compound, space group, functional, remark, result
Co3Ge2In, P6/mmm, r2SCAN meta-GGA, -, C11 250 GPa; C12 83.7 GPa; C13 65.0 GPa; C33 282 GPa; C44 72.6 GPa
AuNiZr2, Amm2, r2SCAN meta-GGA, -, C11 210 GPa; C12 135 GPa; C13 118 GPa; C22 181 GPa; C23 99.0 GPa; C33 234 GPa
Pd4Pt5Zn4, I4/m, r2SCAN meta-GGA, -, C11 250 GPa; C12 169 GPa; C13 172 GPa; C33 251 GPa; C44 85.1 GPa; C66 68.9 GPa
Ca9Sn3O2, P-3m1, r2SCAN meta-GGA, -, C11 109 GPa; C12 20.4 GPa; C13 16.9 GPa; C33 112 GPa; C44 40.1 GPa; C14 -5.1 GPa
AuCa2IrN, P4/mmm, r2SCAN meta-GGA, -, C11 134 GPa; C12 30.2 GPa; C13 49.5 GPa; C33 429 GPa; C44 31.6 GPa; C66 30.1 GPa
Ag2MgGaF7, Imma, r2SCAN meta-GGA, -, C44 35.9 GPa; C55 29.0 GPa; C66 28.5 GPa
La2O9Ti3, P-1, r2SCAN meta-GGA, -, C11 239 GPa; C12 117 GPa; C13 92.5 GPa; C22 157 GPa; C23 95.8 GPa; C33 215 GPa
TaZn2Al5, C2/m, r2SCAN meta-GGA, elastically unstable, C11 166 GPa; C12 54.3 GPa; C13 65.0 GPa; C22 236 GPa; C23 39.9 GPa; C33 174 GPa
In12PtSc4, Im-3m, r2SCAN meta-GGA, -, C11 120 GPa; C12 48.1 GPa; C44 27.4 GPa
Al45V7, C2/m, r2SCAN meta-GGA, -, C46 -5.1 GPa
Au2Pd3V, Cmmm, r2SCAN meta-GGA, -, C11 210 GPa; C12 140 GPa; C13 149 GPa; C22 222 GPa; C23 144 GPa; C33 217 GPa
IrPd2Sc8, C2/m, r2SCAN meta-GGA, -, C46 5.2 GPa
AuCa2Cu2, C2/m, r2SCAN meta-GGA, -, C44 26.4 GPa; C55 24.9 GPa; C66 27.3 GPa; C15 2.9 GPa; C25 8.8 GPa; C35 4.5 GPa
Cu2HgSiSeS3, Cm, r2SCAN meta-GGA, -, C46 -0.5 GPa
MnNi4Pt4, I4/mmm, r2SCAN meta-GGA, -, C11 356 GPa; C12 108 GPa; C13 177 GPa; C33 307 GPa; C44 130 GPa; C66 61.3 GPa
Tl9SmTe6, I4/m, r2SCAN+rVV10, -, C11 54.0 GPa; C12 21.5 GPa; C13 20.5 GPa; C33 45.4 GPa; C44 17.0 GPa; C66 16.1 GPa
HgC4N2H4Cl2, C2/m, r2SCAN+rVV10, -, C44 3.5 GPa; C55 8.7 GPa; C66 6.9 GPa; C15 -6.4 GPa; C25 -0.5 GPa; C35 -1.7 GPa
AgAlCd2S4, I-42m, r2SCAN meta-GGA, -, C11 81.4 GPa; C12 56.9 GPa; C13 57.0 GPa; C33 74.9 GPa; C44 26.5 GPa; C66 27.9 GPa
La2Mo2O7, I4_1/a, r2SCAN+U, -, C11 292 GPa; C12 126 GPa; C13 133 GPa; C33 276 GPa; C44 85.9 GPa; C66 75.8 GPa
Au3MgZn3, R-3, r2SCAN meta-GGA, -, C11 138 GPa; C12 75.9 GPa; C13 85.6 GPa; C33 166 GPa; C44 38.3 GPa; C14 0.3 GPa
F6PtSn, C2/m, r2SCAN+rVV10, -, C46 -17.5 GPa
Au2La3Pd4, C2/m, r2SCAN meta-GGA, -, C44 16.4 GPa; C55 29.1 GPa; C66 13.2 GPa; C15 -15.6 GPa; C25 -28.7 GPa; C35 -7.7 GPa
AlAuGa2La, Imm2, r2SCAN meta-GGA, -, C11 141 GPa; C12 49.6 GPa; C13 71.7 GPa; C22 150 GPa; C23 71.8 GPa; C33 146 GPa
ZnTiN2, I-42d, r2SCAN meta-GGA, -, C11 223 GPa; C12 139 GPa; C13 148 GPa; C33 234 GPa; C44 87.6 GPa; C66 79.5 GPa
Cu2Sc7Te2, Imm2, r2SCAN meta-GGA, -, C11 111 GPa; C12 56.7 GPa; C13 51.1 GPa; C22 128 GPa; C23 49.0 GPa; C33 113 GPa
rhombohedral As2Te3, -, r2SCAN+rVV10, -, C11 96.7 GPa; C12 21.7 GPa; C13 19.2 GPa; C33 31.7 GPa; C44 18.9 GPa; C14 -10.1 GPa
C4Ca2Co3Fe2, Fmmm, r2SCAN meta-GGA, -, C44 105 GPa; C55 129 GPa; C66 73.9 GPa
CuS8Sc4Y, R3m, r2SCAN meta-GGA, -, C11 114 GPa; C12 54.7 GPa; C13 52.7 GPa; C33 126 GPa; C44 24.0 GPa; C14 5.5 GPa
InLa2Zn2, Cmmm, r2SCAN meta-GGA, -, C11 94.6 GPa; C12 38.9 GPa; C13 50.9 GPa; C22 66.6 GPa; C23 38.2 GPa; C33 62.2 GPa
GaN2SnTi4, P-6m2, r2SCAN meta-GGA, -, C11 287 GPa; C12 94.7 GPa; C13 108 GPa; C33 292 GPa; C44 113 GPa
Mn4Nb5W, P4/mmm, r2SCAN meta-GGA, -, C11 411 GPa; C12 148 GPa; C13 135 GPa; C33 424 GPa; C44 65.2 GPa; C66 66.9 GPa
Mn2Te4Ti, C2/m, r2SCAN meta-GGA, -, C46 0.4 GPa